Calculated properties

formula  space group  method  result
Y4SbAsS2  P2/m, #10  r2SCAN  elastic constant C44 67.4 GPa; elastic constant C55 67.5 GPa; elastic constant C66 55.3 GPa; elastic constant C15 -22.0 GPa; elastic constant C25 20.9 GPa; elastic constant C35 2.8 GPa
ScAg5Zn6  Immm  r2SCAN  elastic constant C44 56.3 GPa; elastic constant C55 25.6 GPa; elastic constant C66 44.0 GPa
Ba5LaO6  C2/m, #12  r2SCAN  elastic constant C44 40.1 GPa; elastic constant C55 42.3 GPa; elastic constant C66 38.6 GPa; elastic constant C15 -2.0 GPa; elastic constant C25 1.8 GPa; elastic constant C35 -0.2 GPa
ScVO4  P2/c  r2SCAN  elastic constant C46 -30.0 GPa
beta-mercury tetraborate  -  r2SCAN  elastic constant C11 295 GPa; elastic constant C12 53.6 GPa; elastic constant C13 50.2 GPa; elastic constant C22 315 GPa; elastic constant C23 53.5 GPa; elastic constant C33 374 GPa
Ba2CoO4  P2_1/c, #14  r²SCAN+U  elastic constant C11 85.8 GPa; elastic constant C12 43.7 GPa; elastic constant C13 41.6 GPa; elastic constant C22 149 GPa; elastic constant C23 48.0 GPa; elastic constant C33 109 GPa
Zn3Ga2Te6  C2, #5  r²SCAN+rVV10  elastic constant C11 67.9 GPa; elastic constant C12 29.9 GPa; elastic constant C13 21.2 GPa; elastic constant C22 60.4 GPa; elastic constant C23 32.9 GPa; elastic constant C33 76.4 GPa
Sr2Sn  Pnma, #62  r2SCAN  elastic constant C44 15.1 GPa; elastic constant C55 15.9 GPa; elastic constant C66 23.9 GPa